Sn adatom on free-standing monolayer h-BN | HSE (remark: lacks dispersion, which matters here; such sites, shapes and spins missed their lab check) | shortest Sn–B bond length, charge state -1: 3.88 Å | atomic charge of Sn by Bader partitioning, total charge -1: -0.85 e